Q: What does optB88-vdW give for phosphorus incorporated on the antimony sublattice (site 1 of 3) in Au5Sb3 (Pmm2, no. 25) (substituted fraction x = 1/12) (remark: doubtful)?
A: The electronic DOS in a window of about ±0.4 eV centered on the Fermi energy is 0.324 states/eV per atom.

Task: estimate the r2SCAN+SOC result for lithium incorporated on the gallium sublattice in Cu6ZnGa (P-6m2, no. 187) (substituted fraction x = 1/6) (remark: doubtful: it includes the strain energy of another functional's geometry).
Answer: energy of substitution 0.41 eV

Q: What does r2SCAN+D3(BJ) give for a neutral S vacancy (next to 1 Sn and 2 Ta) in TaSn2S4Se2 (C2/m) (27-atom cell)?
A: The electronic DOS in a window of about ±0.4 eV centered on the Fermi energy is 0.232 states/eV per atom.

Task: estimate the r2SCAN+D4 result for ordered Cd0.2Hg0.4Zn0.4Te (C2, no. 5).
Answer: average volume per atom 32.0 Å³ per atom

Task: estimate the HSE06 result for a neutral Mg vacancy in Sr2MgS3 (P-3m1) (24-atom cell).
Answer: calculated largest gap near EF 2.986 eV, calculated HOMO-LUMO energy gap ΔEHL 0.000 eV, net magnetic moment of the simulation cell (spin only) 2 μ_B and maximum atom-resolved spin moment 0.268 μ_B

Q: What does r²SCAN give for bismuth incorporated on the antimony sublattice in Hf5CuSb3 (P63/mcm, no. 193) (substituted fraction x = 1/12)?
A: The electronic DOS in a window of about ±0.4 eV centered on the Fermi energy is 0.505 states/eV per atom.

Task: estimate the PBEsol result for EuMg2H6 (P4/mmm, no. 123).
Answer: maximum atom-resolved spin moment 6.656 μ_B

Q: What does PBEsol give for a neutral As vacancy in SrAl2As2 (P63/mmc) (40-atom cell) (remark: doubtful: the moment doesn't fit the electron count, so bands are partly filled on this k-mesh)?
A: The net magnetic moment of the simulation cell (spin only) is 0.556 μ_B and the maximum atom-resolved spin moment is 0.041 μ_B.

Task: estimate the HSE06 result for Ta3Nb4 (I4/mmm, no. 139) (remark: doubtful: it includes the strain energy of another functional's geometry).
Answer: formation energy per atom 0.00 eV atom⁻¹

Q: What does LDA give for D019 Mg3Y?
A: The electronic DOS in a window of about ±0.4 eV centered on the Fermi energy is 0.792 states/eV per atom.

Task: estimate the HSE06 result for the (100) facet of SrBe2N2 (I4/mcm, no. 140) (8.4 Å thick film).
Answer: mean nearest-neighbour distance 1.761 angstrom, distance between the top and bottom atomic planes of the slab 7.201 angstrom and minimum interatomic distance 1.499 angstrom

Task: estimate the PBEsol result for SrSbO2Cl (Cmcm).
Answer: average electron effective mass 0.69 m_0